Calculated properties

Within r²SCAN, polar orthorhombic (Pca21) ZrO2 with La on 3.12% of the cation sites, Sc on 3.12% of the cation sites and compensating vacancies on 1.56% of the O sites (stress-free, one quasi-random Zr30LaScO63 cell, uniform polarization reversal with oxygen crossing the cation planes, through Pbcm) (remark: not checked against measurements) is found to have a polarization switching barrier of 135.4 meV per formula unit, an energy difference between the reversed and initial states at fixed dopant positions of -2.1 meV per formula unit and a c-axis spontaneous polarization, half the polarization change on switching of 66.7 μC cm⁻².

the dissociation of adsorbed CH3OH into adsorbed CH3O and H on Mo(321) with 1.2 preadsorbed ethylbenzene molecules per nm² (1.67 nm² cell, PhEt: ethylbenzene) was studied in optB88-vdW//rev-vdW-DF2 (remark: the same calculation in rev-vdW-DF2 missed its lab check on clean surfaces' barriers), where its ETS − EIS, with the adsorbed reactant as initial state equals 0.26 eV and its activation energy of the reverse reaction from the separately adsorbed products equals 2.14 eV.

One HF molecule in a-GeSe2 (at one cell's bottleneck, in a ring of 13 Ge and 13 Se atoms, centred 2.9 Å from the nearest atom of the undisturbed glass, closest contact H to Se 2.40 Å) was studied in transition-state theory on r2SCAN+rVV10 (remark: not checked against measurements; a learned potential made the glass; may hold only below about 10^4 Pa; uncertain by an order of magnitude or more; a real film may be far more permeable), where its log10 of that cell's dilute-gas permeability in mol/(m s Pa) at 25 °C equals -11.1.

Within harmonic transition-state theory on rev-vdW-DF2, the reaction SiH3N(CH3)2* → N(CH3)2* + SiH3* on Ru/Si-terminated CsCl-type RuSi(110) precovered with 14.4 Si per nm² (0.97 nm² cell) (remark: this method missed its lab check on clean surfaces' barriers) is found to have a log10 of the forward rate constant in s⁻¹ at 200 °C of 6.7, a log10 of the forward rate constant in s⁻¹ at 300 °C of 7.6, a log10 of the forward rate constant in s⁻¹ at 400 °C of 8.2 and a base-10 logarithm of the reactive sticking coefficient at 300 °C of -4.5.

Within r2SCAN on r2SCAN+rVV10 geometries, a C atom (in C3H9O5Si; bonded to 3 H and O; one of 3 alike) of the adsorbed product of the step O-SiMe(OMe)2* + O3 → O-Si(OMe)2(OOOMe)* (earlier: SiMe(OMe)3 binds at O-H and loses OMe as MeOH) on OH-terminated α-cristobalite SiO2(101) bearing 4.9 single Si–OH groups per square nanometer (coverage 0.61 per nm²) (remark: the product may have lower forms) is found to have a ground-state partial charge on C from Bader analysis of 0.43 e, a Bader charge of C with the core hole (hole charge included) of -0.58 e, a ΔN_Bader of the adsorbate (core-hole state minus ground state, overestimates charge transfer) of 0.09 and a range of initial-state C 1s core-level shifts among like atoms (max − min) of 0.44 eV.

Li on Ga's site next to P on N's site in wurtzite GaN in P63mc (charge -2, C3v symmetry, local vibrational mode: the 3rd highest of 7, mostly of atoms other than the defect's Li, 2-fold degenerate) was studied in r²SCAN (remark: may lie within the host's longitudinal optical band), where its ω_harm equals 751 cm^-1.

Within binary-encounter-Bethe (BEB) theory on G0W0 levels//ωB97X-D3(BJ), gaseous ZnCl2(PH3) (name: dichloro(phosphine)zinc) (remark: not checked against measurements) is found to have a Maxwellian-averaged ionization rate coefficient at an electron temperature of 2 eV of 3.4e-16 m³/s, a Maxwellian-averaged ionization rate coefficient at an electron temperature of 3 eV of 3e-15 m³/s, a Maxwellian-averaged ionization rate coefficient at an electron temperature of 5 eV of 2e-14 m³/s and a Maxwellian-averaged ionization rate coefficient at an electron temperature of 10 eV of 1e-13 m³/s.

Within r2SCAN with HSE06 band edges, Li_B in Al7BN8 in Cm (an ordered alloy, in the growth that favours it most, with chemical potentials relative to the elements of -0.66 eV for Li and -1.72 eV for B) (remark: not converged with the cell's size; the host itself is unstable; the chemical potentials are unsure; not checked against measurements) is found to have a formation energy (charge +1, Fermi level at VBM) of 2.22 eV.

Within r²SCAN, Ga_i in amorphous Ta2O5 (charge +1, mean over cells' lowest sites) (remark: a learned potential made the glass) is found to have a Bader effective charge of Ga, positive for electron loss of 0.94 e and a M_tot of 0.0 μ_B.

Os on Hf's site in HfB2 in P6/mmm (rich limits set by the pure elements or spontaneous vacancies, ignoring other compounds) was studied in PBEsol on r2SCAN geometries (remark: not checked against measurements; may not be converged with the cell's size), where its dissolution energy of Os from bulk Os (Hf-rich) equals 5.32 eV and its dissolution energy of Os from bulk Os (B-rich) equals 2.08 eV.

A surface Hf atom (bonded to 6 O, and to O of the adsorbate; 1.1 Å below the adsorbate-free surface's top heavy atom) beside intact adsorbed HCOOH on hydroxylated monoclinic HfO2(001), with 7.6 bridging OH per nm² (coverage 0.95 per nm²) was studied in r2SCAN+rVV10 (remark: at best metastable, as a reacted form is lower), where its minimum Hf–O bond length equals 1.99 Å, its length of the longest hafnium–oxygen bond equals 2.24 Å and its hafnium–oxygen bond distance to the adsorbate equals 2.32 Å.

the reaction Zr(MeCp)2* → Zr(cyclo[C(CH2)CHCHCHCH])(MeCp)* + H* on Al-terminated D023-ZrAl3(110) was studied in RPBE//rev-vdW-DF2, where its ETS − EIS, with the adsorbed reactant as initial state equals 1.41 eV.

Within HSE06 ΔSCF on r2SCAN+rVV10 geometries, a C atom (bonded to O and 2 C, and to Ge of the surface) of intact adsorbed hexafluoroacetylacetone (enol) on clean Ge(100)-p(2×2) with buckled dimers (coverage 0.78 per nm²) (remark: not checked against measurements) is found to have a C 1s binding energy shift relative to C bonded to O and 2 C in gas-phase Hhfac (heavy-atom neighbors at 1.31, 1.36 and 1.52 Å) of -3.57 eV.

The band of the antisymmetric deformation of CH3 bonded to C (2 modes per cell) at the reacting site after the step Si-H* + Ru(EtCp)(dmpd) → Si-Ru(EtCp)* + Hdmpd (dmpd = 2,4-dimethylpentadienyl) on 2×1-reconstructed (100) face of silicon with one hydrogen atom chemisorbed on every dimer atom (1.2 nm² cell) was studied in rev-vdW-DF2 (remark: the product may have lower forms), where its intensity-weighted mean harmonic frequency equals 1434 cm^-1.

Within harmonic transition-state theory on RPBE//rev-vdW-DF2, the reaction Sc(acac)3* → Sc(CH3C(O)CHC(CH2)O)(acac)2* + H* on Al/Sc-terminated Al3Sc(111) precovered with 1.5 acac per nm² (2.03 nm² cell, acac: acetylacetonate) (remark: the barrier may be too high, as the path starts above the reactants' lowest state; the layer rearranges into a higher form than its reference, and a lower one may exist; may be too fast, as any rise to the separated fragments isn't counted) is found to have a common logarithm of the reaction probability per surface collision from the gas phase at 300 °C, layer blocking not included of -33.9.

the dissociation of MgCl(NiPr2) into Mg(NiPr2) and Cl in the gas phase was studied in ωB97M-V//ωB97X-D3(BJ) (remark: not checked against measurements), where its bond dissociation energy (BDE) at 0 K equals 5.04 eV.

Sc_Si in Ni3Si in Pm-3m (rich limits set by the pure elements or spontaneous vacancies, ignoring other compounds) was studied in PBEsol on r2SCAN geometries (remark: not checked against measurements), where its dissolution energy of Sc from bulk Sc (Ni-rich) equals -1.29 eV and its dissolution energy of Sc from bulk Sc (Si-rich) equals 0.83 eV.

A Zn atom (bonded to 3 O; 3.96 Å from the defect) at interstitial H (charge -1; as a hydroxyl; nearest metals Zn at 2.5 Å, In at 2.6 Å, Zn at 2.9 Å, In at 2.9 Å and Zn at 3.4 Å) in amorphous InGaZnO_x (In/Ga/Zn molar ratio 1/1/4) was studied in HSE06 on r2SCAN geometries (remark: such values missed their lab check; a learned potential made the glass; metals trap two of the electrons, and in HSE06 such forms are almost never as stable as charge +1; includes a lasting rearrangement of the glass), where its ⁶⁷Zn quadrupole coupling constant (C_Q) equals 60.8 MHz.

Mn_i in B3 AlSb was studied in HSE (remark: a lower state may be missing; this method missed its lab check on levels), where its zero-phonon line energy E_ZPL for capture of an electron by the defect with charge +2 equals 0.94 eV, its relaxation energy for electron capture in charge state +2 equals 0.36 eV, its PL peak position for radiative electron capture by the +2 charge state equals 0.58 eV and its full width at half maximum of the emission band at 300 K for electron capture at charge +2 equals 0.33 eV.

The reaction N-H* + Ti(OiPr)4 → N-Ti(OiPr)3* + iPrOH (first ligand exchange) on AlN(10-10), with one NH2 on each top Al and one H on each top N (0.93 nm² cell) was studied in r2SCAN+rVV10 (remark: crowded by its periodic images), where its Δμz per cell at the TS relative to the surface before reaction (z along the outward normal) equals -0.25 e Å.

The band of the antisymmetric Si-C stretch of CH3 bonded to Si (mixed with the rock of CH3 bonded to Si; 2 modes per cell) at the reacting site before the step SiMe3* → SiMe2* + Me* (earlier: SiMe3(NMe2) dissociates at its bond to NMe2) on bare Al(111) (1.1 nm² cell) was studied in r2SCAN+rVV10 (remark: such values missed their lab check in r2SCAN+rVV10), where its intensity-weighted mean harmonic frequency equals 675 cm^-1.

The etch reaction MnCl2(s) + 2 NH3(g) → Mn(NH2)2(g) + 2 HCl(g) of crystalline MnCl2 in R-3m was studied in rev-vdW-DF2//r2SCAN+rVV10 (remark: only r2SCAN+rVV10 has a lab check's verdict), where its energy of the overall reaction per atom removed equals 4.38 eV.

The reaction SrI* + F* + HI(g) → SrI2* + HF(g) at a top Sr atom (originally bonded to 7 F) on SrF2(111) (1.29 nm² cell) was studied in r2SCAN+rVV10 (remark: not checked against measurements; a state may be metastable), where its ΔE_rxn for the ligand-uptake step equals -0.04 eV.

interstitial O in a-InGaZnO4 at a reduced density of 5.53 g/cm³ (at a site where it rests at charge 0 as a peroxide ion, with O bonded to Ga at 1.86 Å, and O bonded to Zn at 2.12 Å, Zn at 2.14 Å, In at 2.22 Å) was studied in HSE06 (relaxed in HSE06) (remark: a learned potential made the glass; not checked against measurements, and a related check on crystals missed; one site in one model; the glass itself moved as HSE06 relaxed it), where its acceptor level (0/-) below Ec equals 0.84 eV and its acceptor ionization energy (0/-) equals 1.93 eV.